With DFT-r2SCAN, we obtain for berthierite (FeSb₂S₄) an elastic constant (C44) of 22.1 GPa, an elastic constant (C55) of 18.7 GPa and an elastic constant (C66) of 33.6 GPa.

With DFT-r2SCAN, we obtain for Zr6Cu7Zn16 (space group Fm-3m) a mean Bader basin volume (Zr) of 16.5 Å³, a mean Bader basin volume (Cu) of 14.3 Å³ and a mean Bader basin volume (Zn) of 14.5 Å³.

With DFT-r2SCAN, we obtain for Al₂Ir₂MnCrTi₂ (space group #115) an elastic constant (C11) of 387 GPa, an elastic constant (C12) of 95.2 GPa, an elastic constant (C13) of 131 GPa, an elastic constant (C33) of 332 GPa, an elastic constant (C44) of 148 GPa and an elastic constant (C66) of 110 GPa.

Calculations on V₃ScCs₂F₁₂ (space group #166) with r²SCAN+U yield a plasma frequency of 0.32 eV, a rms Fermi velocity of 1.02 ×10⁵ m/s, a resistivity times mean free path of 504 ×10⁻¹⁶ Ω m², a lowest plasma frequency of 0.01 eV, a highest plasma frequency of 0.39 eV and a resistivity times mean free path along best axis of 336 ×10⁻¹⁶ Ω m².

With DFT-r2SCAN, we obtain for IrCa₃Sr (space group #12) a mean Bader basin volume (Sr) of 28.7 Å³, a mean Bader basin volume (Ca) of 28.0 Å³ and a mean Bader basin volume (Ir) of 62.5 Å³.

With DFT-r2SCAN, we obtain for the Mössbauer hyperfine parameters of 151Eu in Eu₂Te₄O₁₁ (space group #15) an isomer shift against EuF3 (Eu) of 1.2 mm/s.

Calculations on CoAs₄F₁₈ (space group #14) with r²SCAN+U+rVV10 yield an electrons per atom (filled shells, Co 3d) of 7.1, a band centre from the valence band top (filled shells, Co 3d) of -1.96 eV, an electrons per atom (filled shells, As 4s) of 1.1, a band centre from the valence band top (filled shells, As 4s) of -7.27 eV, an electrons per atom (filled shells, As 4p) of 1.1 and a band centre from the valence band top (filled shells, As 4p) of -4.75 eV.

With DFT-r2SCAN, we obtain for Rb2CuF5 (space group P4/mmm) a nearest neighbours (Cu–F) of 1.88 Å and a nearest neighbours (Rb–F) of 2.92 Å.

Calculations on pyrochlore V₂Lu₂O₇ with r²SCAN+U yield an elastic constant (C11) of 388 GPa, an elastic constant (C12) of 135 GPa and an elastic constant (C44) of 87.3 GPa.

Calculations on PtNb₄Ta (space group #11) with DFT-r2SCAN yield a mean Bader charge (Ta) of 0.13 e, a mean Bader charge (Nb) of 0.33 e and a mean Bader charge (Pt) of -1.46 e.

Calculations on Cu₈K₃S₆ (space group #12) with DFT-r2SCAN yield a bulk modulus of 44 GPa.

Calculations on Ba2Ga2Ge (space group C2/m) with DFT-r2SCAN yield a wavelength (dip in reflectance) of 390 nm and a reflectance (dip in reflectance) of 40 %.

Calculations on C₁₅H₁₇AgN₂O₂S (space group #2) with r²SCAN+rVV10 yield an electron density of states mass of 6.7 m_e, an effective density of conduction states at 300 K of 4.4e+20 per cm³, a distance to the next conduction band of 0.10 eV, a hole mass of 5.4 m_e, a hole density of states mass of 5.1 m_e and an effective density of valence states at 300 K of 2.9e+20 per cm³.

With r²SCAN+rVV10, we obtain for the Mössbauer hyperfine parameters of 121Sb in ZrTbSb (space group #139) an isomer shift against InSb (Sb) of 2.08 mm/s, a quadrupole coupling (Sb) of -0.96 mm/s, a field gradient Vzz (Sb) of 2.19 ×10²¹ V/m² and a field gradient's asymmetry (Sb) of 0.00.

Calculations on VRb₂Te₂S (space group #2) with DFT-HSE06 yield a calculated least direct gap of 1.99 eV, a calculated band gap with spin-orbit coupling of 1.81 eV and a calculated least direct gap with spin-orbit coupling of 1.92 eV.

With r²SCAN+rVV10, we obtain for ZrY₃Li₃Te₈ (space group #166) a volume of 29.6 Å³ per atom.

Calculations on EuLi₂SiSe₄ (space group #121) with r²SCAN+U yield a mean spins with what they induce (Eu) of 6.99 μB.

Calculations on NiSc₃B₇ (space group #63) with DFT-r2SCAN yield a plasma frequency of 2.92 eV, a rms Fermi velocity of 3.32 ×10⁵ m/s, a resistivity times mean free path of 20.1 ×10⁻¹⁶ Ω m², a lowest plasma frequency of 1.93 eV, a highest plasma frequency of 4.21 eV and a resistivity times mean free path along best axis of 10.1 ×10⁻¹⁶ Ω m².

Calculations on Pb(O2)Br2 (space group C2/m) with r²SCAN+rVV10 yield a nearest neighbours (O–O) of 1.21 Å and a nearest neighbours (Pb–Br) of 3.03 Å.

Calculations on Ru₃Ta (space group #166) with DFT-r2SCAN yield a volume of 14.5 Å³ per atom.

With r²SCAN+rVV10, we obtain for Y3PoI7 (space group P3m1) a nearest neighbours (Y–I) of 3.03 Å and a nearest neighbours (Y–Po) of 3.06 Å.

Calculations on NbCo6Al5 (space group Cmmm) with DFT-r2SCAN yield an elastic constant (C44) of 130 GPa, an elastic constant (C55) of 135 GPa and an elastic constant (C66) of 78.2 GPa.

With DFT-r2SCAN, we obtain for Pt₂PdCa₂ (space group #71) a volume of 20.9 Å³ per atom.

With r²SCAN+U+rVV10, we obtain for CrTl₂LiCl₆ (space group #164) a volume of 23.8 Å³ per atom.